Relaxed structures from a DFT study of these cases:
- tetrakis(dimethylamido)hafnium adsorbed on a full inhibitor layer of 1-octanethiol (bound by OctSH → C8H17S* + ½ H2; 6.1 per nm²) on bare W(110)
- the reaction [C8H17S]* + Hf(NMe2)4 → NMe2* + [C8H17S]Hf(NMe2)3 (Hf(NMe2)4 = tetrakis(dimethylamido)hafnium) at a full inhibitor layer of 1-octanethiol (bound by OctSH → C8H17S* + ½ H2; 6.1 per nm²) on bare W(110)
- the reaction Hf(NMe2)4 → C8H23HfN4* + H* (by C-H scission; Hf(NMe2)4 = tetrakis(dimethylamido)hafnium) at a full inhibitor layer of 1-octanethiol (bound by OctSH → C8H17S* + ½ H2; 6.1 per nm²) on bare W(110)
- the reaction Hf(NMe2)4 → Hf(NMe2)3* + NMe2* (Hf(NMe2)4 = tetrakis(dimethylamido)hafnium) at a full inhibitor layer of 1-octanethiol (bound by OctSH → C8H17S* + ½ H2; 6.1 per nm²) on bare W(110)
- tetrakis(dimethylamido)hafnium adsorbed on a full inhibitor layer of 1-octanethiol (bound by OctSH → C8H17S* + ½ H2; 6.1 per nm²), less one molecule per cell, on bare W(110)
- the reaction Hf(NMe2)4 → C8H23HfN4* + H* (by C-H scission; Hf(NMe2)4 = tetrakis(dimethylamido)hafnium) at a full inhibitor layer of 1-octanethiol (bound by OctSH → C8H17S* + ½ H2; 6.1 per nm²), less one molecule per cell, on bare W(110)
- the reaction [C8H17S]* + Hf(NMe2)4 → NMe2* + [C8H17S]Hf(NMe2)3 (Hf(NMe2)4 = tetrakis(dimethylamido)hafnium) at a full inhibitor layer of 1-octanethiol (bound by OctSH → C8H17S* + ½ H2; 6.1 per nm²), less one molecule per cell, on bare W(110)
- the reaction Hf(NMe2)4 → Hf(NMe2)3* + NMe2* (Hf(NMe2)4 = tetrakis(dimethylamido)hafnium) at a full inhibitor layer of 1-octanethiol (bound by OctSH → C8H17S* + ½ H2; 6.1 per nm²), less one molecule per cell, on bare W(110)

They can include metastable forms and reference structures, such as a clean host or a free molecule. Learned potentials proposed many of the starting structures, and made any amorphous part.

A slab (C72H153S9W84), relaxed in r2SCAN+rVV10 with the first 42 atoms held:
318
Lattice="12.9382 0 0 -5.9863 11.47 0 0 0 32.5" pbc="T T F"
W 3.862 0.273 6
W 11.586 0.819 6
W 6.373 1.365 6
W 1.159 1.912 6
W 8.883 2.458 6
W 3.669 3.004 6
W -1.545 3.55 6
W 6.179 4.096 6
W 0.965 4.643 6
W 8.69 5.189 6
W 3.476 5.735 6
W -1.738 6.281 6
W 5.986 6.827 6
W 0.772 7.374 6
W 8.497 7.92 6
W 3.283 8.466 6
W -1.931 9.012 6
W 5.793 9.558 6
W 0.579 10.104 6
W -4.635 10.651 6
W 3.09 11.197 6
W 0 0 8.235
W 7.724 0.546 8.235
W 2.51 1.092 8.235
W 10.235 1.639 8.235
W 5.021 2.185 8.235
W -0.193 2.731 8.235
W 7.531 3.277 8.235
W 2.317 3.823 8.235
W 10.042 4.37 8.235
W 4.828 4.916 8.235
W -0.386 5.462 8.235
W 7.338 6.008 8.235
W 2.124 6.554 8.235
W -3.09 7.101 8.235
W 4.635 7.647 8.235
W -0.579 8.193 8.235
W 7.145 8.739 8.235
W 1.931 9.285 8.235
W -3.283 9.832 8.235
W 4.441 10.378 8.235
W -0.772 10.924 8.235
W 3.858 0.271 10.476
W 11.589 0.823 10.473
W 6.374 1.36 10.477
W 1.158 1.918 10.464
W 8.878 2.467 10.466
W 3.68 3.003 10.464
W -1.539 3.552 10.464
W 6.175 4.095 10.476
W 0.968 4.646 10.471
W 8.69 5.184 10.477
W 3.475 5.742 10.463
W -1.744 6.29 10.465
W 5.996 6.827 10.465
W 0.778 7.376 10.463
W 8.492 7.918 10.476
W 3.285 8.469 10.472
W -1.931 9.007 10.477
W 5.793 9.565 10.463
W 0.574 10.113 10.466
W -4.624 10.65 10.465
W 3.096 11.2 10.464
W -0.005 0.012 12.643
W 10.249 1.638 12.643
W -0.188 2.738 12.643
W 2.313 3.834 12.64
W -0.374 5.461 12.64
W 2.127 6.558 12.64
W 4.629 7.658 12.643
W 1.945 9.284 12.643
W 4.445 10.382 12.641
W 7.736 0.55 12.669
W 2.511 1.104 12.669
W 5.02 2.196 12.667
W 7.542 3.283 12.674
W 10.053 4.373 12.669
W 4.827 4.927 12.669
W 7.336 6.02 12.666
W -3.079 7.106 12.673
W -0.569 8.195 12.67
W 7.145 8.751 12.669
W -3.284 9.843 12.667
W -0.761 10.928 12.672
S 11.32 0.375 14.477
S 0.708 4.215 14.476
S 3.013 8.017 14.478
S 6.355 0.385 14.668
S 5.339 3.624 14.659
S 8.674 4.207 14.669
S 7.653 7.446 14.659
S -1.949 8.033 14.668
S -2.968 11.271 14.66
H 9.382 2.118 15.718
H 3.171 3.273 15.726
H -1.243 5.943 15.718
H 5.486 7.095 15.727
H 1.076 9.767 15.719
H -5.136 10.919 15.726
H 0.587 2.301 15.943
H -0.934 3.232 15.948
H 4.32 1.954 16.022
H 7.674 2.5 16.001
C 8.687 2.912 16.001
C 4.201 3.041 16.007
C 0.156 3.304 16.022
H 6.636 5.776 16.023
H 2.897 6.113 15.955
H -2.952 6.327 16.001
C -1.938 6.737 16.001
C 6.516 6.863 16.008
H 1.378 7.045 15.961
C 2.468 7.117 16.031
H -3.987 9.6 16.022
H 5.214 9.938 15.951
H -0.633 10.148 16
C 0.38 10.56 16.001
C -4.106 10.687 16.007
H 3.695 10.872 15.957
C 4.785 10.942 16.028
C 11.23 0.21 17.273
H 12.321 0.313 17.258
H 10.831 1.231 17.262
C 9.014 3.579 17.325
C 4.642 3.667 17.319
H 5.739 3.687 17.349
C 0.611 4.039 17.27
H 1.702 4.144 17.257
H 0.21 5.059 17.261
C -1.609 7.403 17.325
C 6.957 7.489 17.319
H 8.054 7.511 17.349
C 2.926 7.856 17.275
H 4.017 7.959 17.26
H 2.526 8.877 17.264
C 0.706 11.227 17.326
C -3.666 11.313 17.319
H -2.568 11.335 17.349
H 6.19 0.732 17.363
H 2.006 0.893 17.357
H 10.088 3.798 17.379
H 8.514 4.555 17.362
H 4.328 4.718 17.356
H -0.535 7.622 17.379
H -2.11 8.38 17.363
H 6.642 8.54 17.357
H 1.779 11.448 17.38
H 9.032 1.772 18.523
H 4.508 1.889 18.521
H 7.496 2.607 18.499
H 3.047 2.849 18.538
C 8.581 2.771 18.544
H -1.593 5.596 18.522
H 6.827 5.712 18.522
H -3.127 6.432 18.5
C -2.043 6.595 18.544
H 5.364 6.669 18.539
H 0.727 9.419 18.523
H -3.794 9.535 18.521
H -0.81 10.252 18.5
C 0.274 10.418 18.545
H -5.257 10.491 18.539
H 0.582 2.31 18.557
C 4.141 2.924 18.553
H -0.912 3.219 18.558
C 0.18 3.331 18.552
H 2.895 6.129 18.564
C 6.458 6.745 18.553
H 1.403 7.04 18.564
C 2.495 7.151 18.557
H 5.212 9.953 18.562
C -4.163 10.568 18.553
H 3.72 10.865 18.562
C 4.813 10.975 18.555
C 11.242 0.231 19.821
H 12.333 0.343 19.817
H 6.191 0.657 19.846
H 10.84 1.252 19.818
C 8.939 3.469 19.85
C 4.594 3.587 19.846
H 5.687 3.692 19.834
C 0.621 4.057 19.818
H 1.713 4.171 19.815
H 8.512 4.481 19.846
H 0.218 5.077 19.815
C -1.683 7.291 19.85
C 6.91 7.41 19.847
H 8.004 7.516 19.834
C 2.937 7.877 19.822
H 4.029 7.989 19.819
H -2.109 8.304 19.847
H 2.536 8.898 19.819
C -3.711 11.233 19.846
H -2.618 11.34 19.834
H 1.882 0.788 19.883
H 10.027 3.612 19.897
H 4.203 4.613 19.883
H -0.595 7.434 19.897
H 6.518 8.435 19.884
C 0.632 11.115 19.85
H 1.72 11.259 19.898
H 8.88 1.709 21.091
H 4.588 1.825 21.081
H 0.591 2.32 21.088
H 7.382 2.61 21.066
H 3.082 2.71 21.104
C 8.473 2.729 21.096
C 4.171 2.84 21.103
H -0.904 3.225 21.089
C 0.188 3.342 21.091
H -1.743 5.532 21.091
H 6.907 5.648 21.083
H 2.905 6.141 21.094
H -3.24 6.434 21.067
H 5.399 6.531 21.105
C -2.149 6.552 21.096
C 6.489 6.663 21.104
H 1.412 7.047 21.094
C 2.504 7.163 21.096
H 0.574 9.356 21.092
H -3.712 9.471 21.083
H 5.223 9.965 21.092
H -0.924 10.257 21.067
H -5.221 10.352 21.105
C 0.167 10.375 21.097
C -4.132 10.485 21.103
H 3.73 10.872 21.092
C 4.822 10.987 21.094
C 11.238 0.223 22.373
H 12.329 0.338 22.381
H 6.147 0.624 22.393
H 1.863 0.731 22.402
H 10.833 1.243 22.382
C 8.874 3.428 22.387
C 4.599 3.538 22.386
H 9.965 3.552 22.409
H 5.689 3.669 22.386
C 0.616 4.047 22.37
H 1.708 4.162 22.379
H 8.465 4.447 22.393
H 4.183 4.554 22.404
H 0.212 5.067 22.381
C -1.746 7.25 22.387
H -0.655 7.372 22.41
C 6.916 7.362 22.387
H 8.006 7.494 22.387
C 2.933 7.87 22.374
H 4.025 7.986 22.38
H -2.153 8.27 22.392
H 6.499 8.378 22.402
H 2.528 8.89 22.384
C 0.569 11.075 22.388
C -3.705 11.185 22.386
H 1.66 11.198 22.409
H -2.616 11.319 22.386
H 8.842 1.679 23.633
H 4.587 1.781 23.623
H 0.575 2.29 23.607
H 7.337 2.562 23.615
H 3.087 2.672 23.642
C 8.425 2.693 23.642
C 4.176 2.797 23.648
H -0.918 3.194 23.609
C 0.172 3.31 23.628
H -1.783 5.502 23.634
H 6.903 5.608 23.626
H 2.898 6.117 23.615
H -3.286 6.389 23.615
C -2.198 6.517 23.643
H 5.403 6.499 23.643
C 6.492 6.624 23.649
H 1.403 7.017 23.618
C 2.494 7.136 23.634
H 0.535 9.327 23.635
H -3.714 9.431 23.626
H 5.211 9.938 23.611
H -0.969 10.212 23.617
H -5.216 10.319 23.643
C 0.119 10.341 23.644
C -4.127 10.446 23.649
H 3.718 10.841 23.614
C 4.808 10.958 23.631
C 11.217 0.183 24.918
C 8.827 3.404 24.927
C 4.609 3.497 24.929
C 0.594 4.003 24.916
C -1.794 7.227 24.928
C 6.925 7.326 24.929
C 2.917 7.833 24.919
C -3.696 11.15 24.928
C 0.523 11.052 24.928
H 12.304 0.279 24.975
H 6.065 0.58 24.984
H 1.872 0.689 24.983
H 10.797 1.19 24.977
H 9.912 3.532 24.983
H 5.697 3.592 24.978
H 1.681 4.098 24.974
H 8.381 4.401 24.984
H 4.193 4.507 24.985
H 0.174 5.01 24.977
H -0.708 7.352 24.984
H 8.013 7.419 24.979
H 4.004 7.933 24.972
H -2.236 8.226 24.983
H 6.511 8.337 24.982
H 2.493 8.838 24.979
H -2.608 11.248 24.977
H 1.608 11.179 24.983
H 8.511 2.846 25.812
H 4.28 2.951 25.816
H 0.261 3.449 25.796
H -2.112 6.671 25.812
H 6.594 6.783 25.817
H 2.59 7.279 25.802
H 0.206 10.496 25.813
H -4.023 10.605 25.817
H 4.898 11.101 25.8

A slab (C72H160HfN4S8W84), relaxed in r2SCAN+rVV10 with the first 42 atoms held:
329
Lattice="12.9382 0 0 -5.9863 11.47 0 0 0 40" pbc="T T F"
W 3.862 0.273 6
W 11.586 0.819 6
W 6.373 1.365 6
W 1.159 1.912 6
W 8.883 2.458 6
W 3.669 3.004 6
W -1.545 3.55 6
W 6.179 4.096 6
W 0.965 4.643 6
W 8.69 5.189 6
W 3.476 5.735 6
W -1.738 6.281 6
W 5.986 6.827 6
W 0.772 7.374 6
W 8.497 7.92 6
W 3.283 8.466 6
W -1.931 9.012 6
W 5.793 9.558 6
W 0.579 10.104 6
W -4.635 10.651 6
W 3.09 11.197 6
W 0 0 8.235
W 7.724 0.546 8.235
W 2.51 1.092 8.235
W 10.235 1.639 8.235
W 5.021 2.185 8.235
W -0.193 2.731 8.235
W 7.531 3.277 8.235
W 2.317 3.823 8.235
W 10.042 4.37 8.235
W 4.828 4.916 8.235
W -0.386 5.462 8.235
W 7.338 6.008 8.235
W 2.124 6.554 8.235
W -3.09 7.101 8.235
W 4.635 7.647 8.235
W -0.579 8.193 8.235
W 7.145 8.739 8.235
W 1.931 9.285 8.235
W -3.283 9.832 8.235
W 4.441 10.378 8.235
W -0.772 10.924 8.235
W 11.594 0.808 10.45
W 1.151 1.923 10.45
W 3.865 0.276 10.465
W 6.382 1.371 10.495
W 8.887 2.465 10.482
W 3.677 3.001 10.454
W -1.558 3.54 10.49
W 6.167 4.096 10.45
W 0.967 4.65 10.469
W 8.69 5.182 10.495
W 3.472 5.745 10.456
W -1.733 6.293 10.475
W 5.991 6.829 10.456
W 0.783 7.377 10.471
W 8.496 7.916 10.482
W 3.286 8.47 10.47
W -1.929 8.998 10.496
W 5.788 9.563 10.462
W 0.573 10.107 10.457
W -4.619 10.65 10.461
W 3.088 11.206 10.496
W 0.011 0.017 12.636
W 7.685 0.48 12.617
W -0.182 2.727 12.618
W 2.338 3.829 12.638
W 10.09 4.455 12.639
W 4.823 4.932 12.64
W 7.323 6.003 12.616
W 2.134 6.552 12.631
W 4.633 7.653 12.649
W -3.297 9.862 12.628
W 2.515 1.109 12.65
W 5.025 2.173 12.652
W -0.346 5.46 12.664
W -0.556 8.183 12.668
W 7.147 8.76 12.651
W 1.942 9.3 12.682
W 4.432 10.383 12.65
W -0.765 10.952 12.674
W 10.266 1.633 12.755
W 7.506 3.303 12.755
W -3.091 7.128 12.797
S 9.219 3.017 14.421
S 11.407 0.22 14.522
S 5.715 3.651 14.513
S 0.756 4.101 14.485
S 7.89 7.395 14.523
S 3.03 7.98 14.486
S -2.546 11.343 14.506
S -1.789 8.016 14.727
H 0.713 2.017 15.705
H -0.865 5.982 15.742
H 3.941 2.723 15.844
H 2.955 5.948 15.785
H 5.274 9.624 15.771
C 0.312 3.006 15.946
H 5.996 6.734 15.851
H 1.404 6.821 15.857
C 2.488 6.925 15.946
H -4.489 11.057 15.865
C 5.015 2.807 16.034
H -0.781 2.95 15.957
C -1.608 6.724 16.044
C 7.074 6.693 16.039
H -3.429 9.627 15.98
H 3.808 10.606 15.972
C 4.902 10.63 15.986
C -3.461 10.717 16.024
H 5.444 1.801 16.057
C 8.871 2.416 16.143
H 7.376 5.643 16.085
H -2.581 6.226 16.103
H 9.389 1.457 16.202
H 7.794 2.234 16.155
C 0.874 3.576 17.233
H 1.969 3.615 17.169
H 10.373 3.566 17.174
H 8.786 4.312 17.164
H 4.869 4.603 17.204
H 3.991 7.738 17.242
H 7.169 8.509 17.187
H 11.204 0.801 17.339
H 3.072 0.878 17.311
C 9.302 3.349 17.253
C 5.341 3.615 17.275
H 6.421 3.801 17.316
H 0.541 4.614 17.343
C -1.265 7.439 17.341
C 7.504 7.467 17.27
H 8.6 7.505 17.307
C 2.907 7.566 17.253
H -0.22 7.773 17.314
H 2.44 8.555 17.34
H -1.764 11.02 17.296
H 6.553 11.146 17.254
C 5.459 11.203 17.274
C -2.836 11.254 17.294
H -1.862 8.357 17.404
H 0.833 1.749 18.39
H 3.028 5.739 18.398
H -0.642 2.69 18.479
C 0.452 2.777 18.465
H 1.461 6.516 18.46
C 2.539 6.719 18.469
H 5.883 6.83 18.548
H 5.191 9.428 18.475
H -3.382 9.581 18.537
H 3.825 10.524 18.503
C 4.922 10.492 18.514
C -3.48 10.673 18.55
H -4.559 10.873 18.538
H 5.349 1.913 18.595
C 8.991 2.704 18.601
H 3.824 2.769 18.553
C 4.91 2.919 18.562
H -0.947 5.683 18.572
H 7.292 5.794 18.6
H -2.58 6.312 18.613
C -1.524 6.616 18.595
C 6.981 6.846 18.56
H 9.492 1.729 18.652
H 7.916 2.488 18.657
H 11.184 0.703 19.828
C 0.918 3.409 19.77
H 2.013 3.489 19.77
C 9.399 3.534 19.809
C 5.308 3.686 19.817
H 10.475 3.746 19.767
H 6.39 3.869 19.803
H 0.549 4.441 19.82
H 8.899 4.511 19.775
H 4.84 4.679 19.806
C 2.916 7.387 19.785
H 3.995 7.587 19.794
C 7.472 7.557 19.814
H 8.571 7.587 19.805
H -1.74 8.348 19.848
H 2.433 8.372 19.842
H 7.146 8.606 19.798
H 6.529 11.041 19.837
H -1.791 11.067 19.825
C 5.434 11.101 19.813
C -2.878 11.227 19.835
H 2.967 0.845 19.861
C -1.197 7.393 19.864
H -0.132 7.658 19.865
H 0.85 1.627 20.983
H -0.63 2.563 21.003
C 0.464 2.655 21.014
H 3.032 5.59 20.971
H 1.467 6.37 21.011
C 2.545 6.573 21.018
H 3.764 10.492 21.026
H 9.55 1.846 21.127
H 5.405 1.963 21.101
H 7.983 2.625 21.146
H 3.856 2.773 21.114
C 9.062 2.829 21.114
C 4.938 2.957 21.101
H -1.026 5.671 21.143
H 7.335 5.843 21.101
H -2.612 6.408 21.148
C -1.539 6.642 21.141
H 5.9 6.84 21.098
C 6.998 6.888 21.096
H 5.108 9.37 21.051
H -3.311 9.525 21.081
C 4.861 10.439 21.059
C -3.465 10.611 21.097
H -4.554 10.752 21.1
C 0.899 3.324 22.311
H 1.991 3.443 22.311
H 10.546 3.792 22.344
H 0.493 4.343 22.348
C 2.92 7.263 22.323
H 4.001 7.455 22.336
H 11.105 0.664 22.36
H 2.936 0.805 22.397
C 9.465 3.602 22.361
C 5.334 3.7 22.37
H 6.415 3.891 22.362
H 8.988 4.591 22.354
H 4.86 4.691 22.378
C -1.178 7.404 22.409
H -0.101 7.619 22.412
C 7.476 7.575 22.368
H 8.573 7.624 22.366
H 2.445 8.253 22.362
H -1.677 8.382 22.402
H 7.13 8.617 22.376
H 6.452 11.006 22.395
H -1.792 11.058 22.379
C 5.356 11.063 22.356
C -2.883 11.19 22.38
H 0.879 1.547 23.52
H 2.997 5.478 23.521
H 3.677 10.447 23.548
H 9.561 1.873 23.622
H 5.445 1.961 23.628
H -0.614 2.456 23.571
C 0.478 2.567 23.564
H 3.883 2.743 23.626
C 4.96 2.946 23.639
C 9.098 2.867 23.642
H 7.37 5.836 23.624
H 1.453 6.291 23.555
C 2.534 6.47 23.564
H 5.91 6.793 23.613
C 7.004 6.869 23.633
H 5.035 9.346 23.608
H -3.29 9.486 23.625
C 4.772 10.41 23.602
C -3.464 10.568 23.642
H -4.554 10.689 23.636
H 8.016 2.687 23.654
H -1.08 5.663 23.661
H -2.631 6.466 23.682
C -1.551 6.654 23.68
H 1.51 11.013 24.81
H 10.925 0.644 24.939
C 0.933 3.243 24.851
H 2.017 3.384 24.86
C 9.515 3.603 24.906
C 5.325 3.687 24.918
H 10.593 3.791 24.909
C 2.93 7.169 24.857
H 4.015 7.288 24.928
C 7.447 7.559 24.915
H 2.494 8.171 24.91
C 5.239 11.063 24.895
C -2.888 11.163 24.92
H 2.889 0.764 24.983
H 6.404 3.853 24.985
H 0.478 4.232 24.96
H 9.016 4.574 24.983
H 4.84 4.666 24.958
C -1.147 7.387 24.951
H -0.065 7.534 24.986
H 8.538 7.611 24.98
H -1.613 8.375 25.002
H 7.067 8.584 24.962
H -1.802 11.039 24.952
H 6.33 11.035 24.983
H 8.174 1.051 25.449
C 7.453 0.258 25.648
H 6.445 0.703 25.636
H 0.666 2.654 25.73
H 2.598 6.611 25.736
H 9.276 3.028 25.804
H 5.021 3.127 25.805
H -1.438 6.834 25.847
H 7.087 7.028 25.8
H 4.82 10.563 25.773
H -3.305 10.687 25.81
H 0.912 9.2 26.437
H 11.506 2.567 26.868
N 1.757 11.09 26.908
H 3.58 8.561 27.216
H 5.349 8.558 27.242
C 0.844 9.998 27.19
H -0.204 10.335 27.219
H 11.785 0.884 27.339
C 11.42 1.849 27.697
H 9.618 3.805 27.949
C 4.449 8.666 27.868
N 10.054 1.743 28.167
H 1.064 9.546 28.166
Hf 3.065 11.451 28.419
H -0.84 2.194 28.494
N 4.421 9.941 28.546
H 4.446 7.825 28.578
C 9.586 3.006 28.704
H 6.511 10.057 28.871
H 6.282 0.901 29.148
H 8.554 2.921 29.056
C 5.56 10.122 29.422
H 10.201 3.34 29.554
H 5.533 11.108 29.901
N 7.966 0.13 30.141
C 6.612 0.643 30.159
H 5.59 9.367 30.222
H -0.085 11.375 30.562
H 6.525 1.548 30.78
H 3.443 10.823 31.43
C 2.424 11.216 31.462
H 1.783 10.435 31.899
H 8.401 0.599 32.158

A slab (C72H160HfN4S8W84), relaxed in r2SCAN+rVV10 with the first 42 atoms held:
329
Lattice="12.9382 0 0 -5.9863 11.47 0 0 0 40" pbc="T T F"
W 3.862 0.273 6
W 11.586 0.819 6
W 6.373 1.365 6
W 1.159 1.912 6
W 8.883 2.458 6
W 3.669 3.004 6
W -1.545 3.55 6
W 6.179 4.096 6
W 0.965 4.643 6
W 8.69 5.189 6
W 3.476 5.735 6
W -1.738 6.281 6
W 5.986 6.827 6
W 0.772 7.374 6
W 8.497 7.92 6
W 3.283 8.466 6
W -1.931 9.012 6
W 5.793 9.558 6
W 0.579 10.104 6
W -4.635 10.651 6
W 3.09 11.197 6
W 0 0 8.235
W 7.724 0.546 8.235
W 2.51 1.092 8.235
W 10.235 1.639 8.235
W 5.021 2.185 8.235
W -0.193 2.731 8.235
W 7.531 3.277 8.235
W 2.317 3.823 8.235
W 10.042 4.37 8.235
W 4.828 4.916 8.235
W -0.386 5.462 8.235
W 7.338 6.008 8.235
W 2.124 6.554 8.235
W -3.09 7.101 8.235
W 4.635 7.647 8.235
W -0.579 8.193 8.235
W 7.145 8.739 8.235
W 1.931 9.285 8.235
W -3.283 9.832 8.235
W 4.441 10.378 8.235
W -0.772 10.924 8.235
W 11.594 0.809 10.45
W 1.151 1.923 10.45
W 6.168 4.097 10.45
W 3.865 0.276 10.465
W 6.382 1.371 10.494
W 8.887 2.466 10.481
W 3.676 3.002 10.454
W -1.558 3.54 10.489
W 0.966 4.65 10.468
W 8.689 5.182 10.494
W 3.472 5.745 10.456
W -1.734 6.292 10.477
W 5.991 6.829 10.456
W 0.783 7.378 10.471
W 8.496 7.916 10.481
W 3.286 8.471 10.47
W -1.929 8.999 10.496
W 5.788 9.563 10.462
W 0.573 10.108 10.456
W -4.619 10.65 10.46
W 3.088 11.206 10.496
W 0.012 0.015 12.635
W 7.683 0.48 12.617
W -0.184 2.727 12.619
W 2.337 3.83 12.637
W 10.091 4.454 12.636
W 4.823 4.933 12.639
W 7.326 6.004 12.619
W 2.136 6.555 12.633
W 4.633 7.652 12.646
W -3.299 9.859 12.625
W 2.516 1.108 12.651
W 5.024 2.173 12.65
W -0.343 5.458 12.662
W -0.554 8.185 12.668
W 7.147 8.758 12.652
W 1.942 9.3 12.682
W 4.433 10.383 12.651
W -0.766 10.953 12.675
W 10.266 1.634 12.753
W 7.504 3.304 12.754
W -3.09 7.127 12.79
S 9.216 3.015 14.418
S 11.409 0.224 14.521
S 5.713 3.653 14.512
S 0.755 4.095 14.483
S 7.873 7.399 14.532
S 3.033 7.994 14.484
S -2.549 11.335 14.503
S -1.792 8.007 14.726
H 0.72 2.022 15.721
H -0.875 5.966 15.735
H 3.939 2.708 15.831
H 2.965 5.978 15.808
H 5.943 6.791 15.84
H 5.293 9.641 15.794
H 1.404 6.836 15.852
H -4.49 11.057 15.866
H 5.445 1.793 16.046
C 5.012 2.797 16.026
H -0.766 2.965 15.985
C 0.326 3.015 15.959
C -1.623 6.704 16.035
C 7.017 6.717 16.038
C 2.486 6.952 15.951
H -3.447 9.614 15.964
H 3.815 10.608 15.979
C 4.909 10.645 15.996
C -3.466 10.704 16.017
H 7.771 2.224 16.131
C 8.849 2.398 16.131
H 7.288 5.659 16.086
H -2.595 6.203 16.078
H 9.359 1.435 16.183
H 10.353 3.524 17.184
C 0.908 3.594 17.233
H 2.002 3.627 17.156
H 8.775 4.289 17.163
H 4.847 4.586 17.204
H 3.967 7.809 17.245
H 7.148 8.526 17.197
H 3.101 0.848 17.308
H 11.189 0.836 17.33
C 9.278 3.319 17.251
C 5.328 3.602 17.271
H 6.406 3.798 17.314
H 0.581 4.634 17.339
C -1.296 7.406 17.343
C 7.463 7.476 17.273
H 8.56 7.493 17.307
C 2.887 7.616 17.253
H -0.252 7.744 17.331
H 2.4 8.597 17.325
H -1.761 10.969 17.288
C -2.829 11.223 17.288
C 5.458 11.24 17.278
H 6.553 11.198 17.258
H -1.898 8.321 17.409
H 0.878 1.778 18.406
H 3.045 5.807 18.419
H -0.599 2.716 18.495
H 3.818 2.732 18.543
C 0.496 2.805 18.474
H 1.458 6.546 18.464
C 2.531 6.776 18.477
H 5.208 9.473 18.492
H -3.403 9.558 18.53
C 4.932 10.534 18.525
H 3.834 10.559 18.519
C -3.482 10.652 18.543
H -4.558 10.87 18.531
H 9.438 1.688 18.641
H 5.355 1.897 18.586
H 7.871 2.462 18.635
C 8.948 2.668 18.591
C 4.903 2.897 18.555
H -0.987 5.637 18.557
H 7.228 5.801 18.596
H -2.621 6.264 18.591
C -1.565 6.569 18.586
H 5.835 6.858 18.554
C 6.934 6.858 18.561
H 11.191 0.756 19.827
C 0.965 3.448 19.773
H 2.059 3.532 19.77
C 9.352 3.486 19.808
C 5.287 3.667 19.812
H 10.43 3.691 19.776
H 6.366 3.867 19.799
H 0.592 4.479 19.818
H 8.859 4.467 19.779
H 4.804 4.653 19.802
C 2.883 7.467 19.789
C 7.441 7.557 19.816
H 8.539 7.568 19.801
H 3.956 7.702 19.799
H 2.368 8.435 19.837
H 7.131 8.61 19.805
H -1.786 11.017 19.815
H 6.543 11.104 19.835
C -2.87 11.196 19.826
C 5.448 11.155 19.817
H 2.994 0.817 19.851
C -1.251 7.332 19.867
H -0.187 7.602 19.878
H -1.798 8.284 19.859
H 0.9 1.671 20.993
H -0.581 2.605 21.01
C 0.513 2.699 21.021
H 3.054 5.68 20.983
H 1.465 6.408 21.014
C 2.536 6.647 21.025
H 9.489 1.788 21.116
H 5.41 1.945 21.097
H 7.923 2.57 21.128
H 3.849 2.731 21.108
C 9.003 2.772 21.106
C 4.928 2.931 21.096
H -1.077 5.595 21.125
H 7.286 5.842 21.1
H -2.667 6.324 21.131
C -1.595 6.564 21.133
H 5.864 6.858 21.106
C 6.962 6.891 21.099
H 5.135 9.429 21.064
H -3.328 9.506 21.08
C 4.888 10.499 21.072
C -3.466 10.595 21.091
H 3.791 10.552 21.052
H -4.552 10.753 21.094
C 0.945 3.37 22.317
H 2.038 3.481 22.326
H 10.477 3.737 22.344
H 0.547 4.393 22.346
C 2.882 7.351 22.33
H 3.955 7.581 22.347
H 11.159 0.729 22.36
H 2.961 0.786 22.385
C 9.398 3.535 22.36
C 5.312 3.683 22.363
H 6.391 3.884 22.357
H 8.912 4.521 22.364
H 4.829 4.669 22.366
C -1.246 7.311 22.413
H -0.173 7.544 22.418
C 7.456 7.569 22.369
H 8.554 7.6 22.362
H -1.761 8.28 22.423
H 2.371 8.323 22.369
H 7.129 8.617 22.38
H -1.78 11.025 22.36
C 5.402 11.126 22.361
H 6.497 11.061 22.387
C -2.87 11.17 22.369
H 0.899 1.597 23.531
H 3.014 5.564 23.521
H 9.521 1.798 23.603
H 5.431 1.948 23.628
H -0.587 2.517 23.559
C 0.505 2.62 23.568
H 7.963 2.587 23.648
H 3.866 2.724 23.625
C 9.042 2.784 23.634
C 4.942 2.931 23.635
H -1.117 5.549 23.631
H 7.328 5.831 23.624
H 1.445 6.328 23.557
C 2.52 6.542 23.568
H 5.884 6.812 23.622
C 6.979 6.87 23.636
H 5.076 9.418 23.625
H -3.29 9.473 23.619
H 3.732 10.536 23.578
C 4.827 10.486 23.618
C -3.447 10.557 23.638
H -4.535 10.697 23.644
H -2.681 6.324 23.669
C -1.605 6.531 23.67
H 11.043 0.729 24.935
C 0.945 3.295 24.86
H 2.032 3.417 24.892
C 9.451 3.514 24.904
C 5.307 3.679 24.91
H 10.527 3.715 24.908
H 4.817 4.657 24.946
C 2.893 7.243 24.866
H 3.973 7.408 24.927
C 7.443 7.552 24.916
H 2.413 8.224 24.938
H 1.541 10.877 24.854
H -1.758 11.007 24.92
C -2.844 11.142 24.907
C 5.321 11.138 24.902
H 2.945 0.746 24.977
H 6.385 3.851 24.973
H 0.506 4.293 24.955
H 8.942 4.479 24.988
C -1.216 7.243 24.958
H -0.138 7.423 24.994
H 8.535 7.587 24.971
H -1.712 8.215 25.039
H 7.08 8.583 24.965
H 6.411 11.076 24.984
H 8.52 0.757 25.427
H 6.753 0.848 25.535
C 7.622 0.176 25.638
H 0.649 2.715 25.736
H 2.596 6.659 25.74
H 9.218 2.93 25.797
H 5.007 3.123 25.801
H -1.485 6.656 25.839
H 7.08 7.027 25.802
H -3.25 10.668 25.803
H 4.893 10.66 25.787
H 0.469 9.396 26.501
H 11.434 2.67 26.945
N 1.709 11.052 26.953
H 3.714 8.547 27.145
H 5.481 8.663 27.184
C 0.548 10.223 27.222
H -0.389 10.798 27.157
H 11.784 0.997 27.404
C 11.357 1.937 27.761
C 4.571 8.698 27.802
H 9.436 3.785 27.933
N 9.984 1.753 28.183
H 0.602 9.788 28.224
Hf 3.055 11.424 28.443
H 4.622 7.848 28.5
N 4.447 9.955 28.502
H -0.948 2.305 28.585
C 9.426 2.99 28.693
H 6.52 10.227 28.863
H 8.388 2.853 29.01
H 6.556 1.189 29.289
C 5.56 10.199 29.4
H 9.99 3.366 29.561
H 5.447 11.164 29.91
H 5.638 9.424 30.177
N 2.017 11.429 30.194
C 6.783 0.736 30.261
H 5.918 0.112 30.533
H 6.847 1.549 30.999
H 3.224 10.181 31.367
C 2.311 10.774 31.448
H 1.498 10.097 31.751
H 8.435 0.028 32.266
